| formula | space group | method | net moment [μB per atom] |
|---|---|---|---|
| Cr6Ru | I4/mmm | r2SCAN meta-GGA | 0.00 |
| BaFe2O4 | P6322 | HSE06 hybrid DFT | 0.00 |